r2SCAN run on Na2Mg(CO3)2 (P-3, trigonal) finished: formation enthalpy = -1.98 eV per atom
r2SCAN+rVV10 run on CsRb2H2(BH4) (P3m1) finished: formation enthalpy = -0.38 eV per atom
r2SCAN+rVV10 run on BaI4 (P21, monoclinic) finished: magnetic moment per atom = 0.00 μB per atom
r2SCAN run on AgAuS (Cmcm, orthorhombic) finished: theoretical density = 8.92 g/cc, decomposition energy (negative if stable) = 12 meV/atom, cohesive energy (E_coh) = 3.21 eV per atom [measured: AgAuS (petrovskaite): density 9.44 g/cm³ (X-ray density)]